| formula | symmetry | case | functional | remark | result |
|---|---|---|---|---|---|
| Ru(0001) slab with an ordered (2×2) overlayer of O adatoms in threefold hcp positions (¼ monolayer) | - | surface O atom (bonded to 2 Ru, and to Mo of the adsorbate; 0.4 Å above the adsorbate-free surface's top heavy atom) beside reacted MoO2Cl2 (split into ClMoO2 (on O and Ru) and Cl (on Ru)), coverage 0.99 × 10¹⁴ cm⁻² | r2SCAN+rVV10 | other products may be lower | minimum O–Ru bond length 2.05 Å; longest O-Ru bond distance 2.20 Å; distance from surface O to the bonded Mo atom of the adsorbate 1.94 Å |
| GaN(0001) with an overlayer of Al2O3 | - | O atom (bonded to 3 Al at 1.73 to 1.89 Å; 2.2 Å from the defect's centre; 3.0 Å into the amorphous Al2O3 from the interface at the Ga face (0001) of GaN) at an O vacancy (charge 0; 3.6 Å into the amorphous Al2O3 from the interface at the Ga face (0001) of GaN) in a stack | PBEsol ΔSCF on HSE06 geometries | atoms' shifts narrowly missed their lab check; one small model of the interface; the glass has partly ordered | O 1s chemical shift from the average binding energy in the bulk-like region of the amorphous Al2O3 in the absence of the defect -0.67 eV; O 1s initial-state shift with respect to the average binding energy in the interior of the amorphous Al2O3 without the defect -0.49 eV; ΔBE(O 1s), final-state component, w.r.t. avg. BE inside defect-free a-Al2O3 -0.18 eV |
| bare α-Al2O3(0001) | - | band of the symmetric N-C stretch of CH3 bonded to N (mixed with the rock of CH3 bonded to N; one mode per cell) at the reacting site after the step SiMe3(NMe2) → SiMe3* + NMe2*, 1.4 nm² cell | rev-vdW-DF2 | the product may have lower forms | ⟨d⟩ of the stretching bonds 1.449 Å |
| HZO | Pc | H_i defect, overall spin moment 1 μB when the defect charge is 0, 0 μB when it is -1 | DD-r2SCAN | one charge is never the lowest (negative U) | (0/-) thermodynamic transition level above the valence band edge 3.10 eV; (0/-) thermodynamic transition level below the conduction band edge 3.23 eV |